PBEsol+U gives Cu6S2Se in I4/mmm, no. 139 a lowest Γ-point phonon frequency excluding acoustic modes (imaginary reported as negative) of 35.13 1/cm.
PBEsol predicts that SrRhCl6 in R-3m has a lowest Γ-point phonon frequency excluding acoustic modes (imaginary reported as negative) of -37.49 1/cm.
HSE06 gives InP in P4_2/mnm, no. 136 a lowest Γ-point phonon frequency excluding acoustic modes (imaginary reported as negative) of 26.03 1/cm.
MACE-MPA-0 (machine-learned potential) predicts that AgRh2Ru in P3m1, no. 156 (at the lattice parameters of RuCo2Ag) has a lowest Γ-point phonon frequency excluding acoustic modes (imaginary reported as negative) of 84.48 1/cm.